Calculated properties

RPBE//rev-vdW-DF2 predicts that the elementary step CCHCHCCHCHCHCO* + * → CHCHCHCCHCHC* + CO* on Rh(211) (remark: not checked against measurements) has a reaction energy at infinite separation of the adsorbed species of -1.25 eV.
r2SCAN+rVV10 gives the reaction SiH2Cl* + H* → SiH2* + HCl(g) (elimination from an adsorbed fragment; the group's Cl leaves with the other site's H, and its Si atom bonds to that site) at two neighbouring top atoms (C-SiH2Cl and C-H) on otherwise H-covered 4H-SiC(000-1) (0.98 nm² cell) (remark: its k-points omit Γ, so the gap may be too wide) a position of the reacted slab's lowest empty electronic state relative to E_vac after release of any product gas of -1.33 eV.
transition-state theory on CCSD(T)//PBE0-D3(BJ) with Lindemann falloff predicts that the gas-phase reaction SiH3OCH(CH3)2 → CH3CHCH2 + SiH3OH (remark: the same calculation in ωB97M-V missed its lab check on main-group rates) has a log₁₀ of the unimolecular rate constant k_uni (s⁻¹) at 300 °C in 100 Pa of N2 of -10.0.
transition-state theory on rev-vdW-DF2//r2SCAN+rVV10 predicts that bis(ethylcyclopentadienyl)ruthenium adsorbed on a full inhibitor layer of 1,3-dimethylimidazol-2-ylidene (bound by IMe + H* → C5H9N2*; 0.7 per nm²) on amorphous SiO2 with 4.1 OH/nm² (1.45 nm² supercell, gas pressure 10 Pa) (remark: not checked against measurements; one patch of a glass that a learned potential made; the slab has a lower form; with estimated vibrations) has a log10 θeq of the intact molecule at 250 °C, neglecting reactions of -5.6.